Simulation summary

Formula & Symmetry & System & Theory & Remark & Result \\
\hline
PF$_{3}$(ads) on (Al,Rh)-terminated RhAl(110) with Al(CH$_{3}$)(ads) already present at 5.9 nm⁻² & - & supercell area of 1.01 nm² & rev-vdW-DF2 & the layer rearranges into a higher form than its reference, and a lower one may exist & d$_{min}$(P–Rh), adsorbate P to surface Rh 2.15 Å; d$_{max}$(F-P) within the adsorbate 1.61 Å \\
Si(100)-(2×1), with one H on each dimer atom & - & band of the C-C stretch of CH bonded to two C (mixed with the bend of CH bonded to two C; the 3rd highest in wavenumber of 4 such; one mode per cell) at the reacting site after the step Si-H* + SiPh(OMe)3 → Si-SiPh(OMe)2* + MeOH, 1.2 nm² cell & rev-vdW-DF2 & the product may have lower forms & average bond length for the stretching mode 1.404 Å \\
hexagonal La2O3 & P-3m1 & Si on La's site, charge 0, spin 1/2, about Cs symmetry, nucleus: La with 7 O at 2.33 to 2.84 Å, 3.8 Å from the atom with the most spin & PBEsol on HSE06 geometries & this charge is never the stable one; probably depends on the cell's size & spin density integrated over the atom's Voronoi cell 0.108 electrons \\
β-Ga$_{2}$O$_{3}$ & - & bromine-for-oxygen substitution, charge +2, spin 1/2, on the O site with 3 Ga at a mean 1.91 Å, about C1 symmetry, nucleus: Ga with 5 O at 1.90 to 2.07 Å and 1 Br at 2.49 Å, 3.83 Å from the atom with the most spin & DD-PBE0 on HSE06 geometries & this charge is never the stable one; the isotropic part lacks core polarization & Fermi contact term for ⁶⁹Ga -9.14 MHz; b(⁶⁹Ga) (axial hf term, A∥ = a + 2b) 0.27 MHz \\